{"compound": "ZB InP", "system": "sodium in an interstitial position (Na_i), charge +1, no free-carrier scattering, 1e20 defects/cm³", "method": "PBEsol (partly with r2SCAN force constants) + T-matrix and Boltzmann transport", "remark": "the same calculation in r2SCAN missed its lab check on dopants that give free carriers; the defect's scattering is probably a little low", "average inverse relaxation time for phonon-defect scattering at 0.5 THz (force-constant change ΔK only) [ns⁻¹]": 0.023, "average inverse relaxation time for phonon-defect scattering at 1 THz (force-constant change ΔK only) [ns⁻¹]": 0.73, "average inverse relaxation time for phonon-defect scattering at 1.5 THz (force-constant change ΔK only) [ns⁻¹]": 12, "average inverse relaxation time for phonon-defect scattering at 2 THz (force-constant change ΔK only) [ns⁻¹]": 63, "average inverse relaxation time for phonon-defect scattering at 3 THz (force-constant change ΔK only) [ns⁻¹]": 17}
{"compound": "wurtzite GaN", "space_group": "P6_3mc", "system": "tantalum in an interstitial position (Ta_i), charge +3, no free-carrier scattering, 1e20 defects/cm³", "method": "HSE06 (partly with r2SCAN force constants) + T-matrix and Boltzmann transport", "remark": "the same calculation in r2SCAN missed its lab check on dopants that give free carriers; the defect's scattering is probably a little low; rough, as a distortion around the defect is nearly unstable", "average inverse relaxation time for phonon-defect scattering at 1 THz (force-constant change ΔK only) [ns⁻¹]": 4.3, "average inverse relaxation time for phonon-defect scattering at 1.5 THz (force-constant change ΔK only) [ns⁻¹]": 91, "average inverse relaxation time for phonon-defect scattering at 2 THz (force-constant change ΔK only) [ns⁻¹]": 170, "average inverse relaxation time for phonon-defect scattering at 3 THz (force-constant change ΔK only) [ns⁻¹]": 88, "average inverse relaxation time for phonon-defect scattering at 4 THz (force-constant change ΔK only) [ns⁻¹]": 150, "average inverse relaxation time for phonon-defect scattering at 6 THz (force-constant change ΔK only) [ns⁻¹]": 160}
{"compound": "magnesium oxide (MgO)", "space_group": "Fm-3m", "system": "rhenium incorporated on the magnesium sublattice (Re_Mg), charge +2, 3 unpaired electrons, no free-carrier scattering, 1e20 defects/cm³", "method": "r2SCAN + T-matrix and Boltzmann transport", "remark": "this method missed its lab check on dopants that give free carriers; the defect's scattering is probably a little low; leaves out scattering by the defect's spin or reorientation", "average inverse relaxation time for phonon-defect scattering at 2 THz (force-constant change ΔK only) [ns⁻¹]": 0.046, "average inverse relaxation time for phonon-defect scattering at 3 THz (force-constant change ΔK only) [ns⁻¹]": 0.25, "average inverse relaxation time for phonon-defect scattering at 4 THz (force-constant change ΔK only) [ns⁻¹]": 0.84, "average inverse relaxation time for phonon-defect scattering at 6 THz (force-constant change ΔK only) [ns⁻¹]": 6.0, "average inverse relaxation time for phonon-defect scattering at 8 THz (force-constant change ΔK only) [ns⁻¹]": 43, "average inverse relaxation time for phonon-defect scattering at 12 THz (force-constant change ΔK only) [ns⁻¹]": 170}